First-principles data

compound  case  method  remark  ¹⁷O QCC (C_Q) [MHz]  quadrupolar asymmetry
amorphous InGaZnO4  O atom (bonded to 2 Ga and 2 Zn; 3.62 Å from the defect) at interstitial H (charge -1; as H on metal; nearest metals Zn at 1.7 Å, In at 2.1 Å, Zn at 2.9 Å, Ga at 3.0 Å and In at 3.2 Å)  r²SCAN  such values missed their lab check; a learned potential made the glass; usually not the lowest form at this charge; includes a lasting rearrangement of the glass  2.54  0.43